{"compound": "Mg2GaHg5Te8", "space_group": "P1", "system": "close pair", "method": "DFT-HSE06", "remark": "doubtful: it includes the strain energy of another functional's geometry", "pair interaction energy E_int (negative values indicate attraction) [eV]": 0.306}